First-principles data

When K2TaNbO6 (space group R3m) is calculated with PBEsol, the formation energy from the elements is -2.67 eV atom⁻¹.
When LiPd2 (space group Fd-3m) is calculated with SevenNet-0 (machine-learned potential) (remark: without LO-TO splitting), the top zone-centre optical mode is 300 cm^-1.
When Ir4CrV3Zr8 (space group Pm-3m) is calculated with PET-OMat-S (machine-learned potential), the formation energy from the elements is -0.41 eV atom⁻¹.
We ran PBEsol on Al7Pd3 (space group Im-3m) and found that its average volume per atom is 16.5 Å3/atom.